Calculated properties

NaCsGeCl6 [F-43m] by HSE06@PBE → calculated bandgap 2.80 eV
Ge5 N8 Si1 [I-4, #82] by vdW-DF-cx → calculated direct gap Eg,dir 2.045 eV